First-principles data

HISS run on V_O defect in the vicinity of the polar-face 4H-SiC/nitrided SiO2 interface, 0.4 Å into the amorphous SiO2 from interface 1, the Si face, (0001), of 4H-SiC against nitrided SiO2, total charge 0, reaction: Si-Si + NH3 → Si-NH2 + H-Si (remark: one path at one site in one model; an end point may not be fully relaxed; may include a change elsewhere in the stack; the path dips below its start; not checked against measurements) finished: ΔEIS vs. neutral site + NH3(g) = 0.21 eV
RPBE run on a regular Si-O bond near the interface of SiO2 on Si(001), 0.7 Å into the amorphous SiO2 from interface 1, total charge 0, reaction: Si-O + NH3 → Si-NH2 + H-O (remark: one path at one site in one model; the bonds that change differ from those named; not checked against measurements) finished: ΔEIS vs. neutral site + NH3(g) = -0.03 eV, EFS relative to neutral site + NH3(g) = 1.72 eV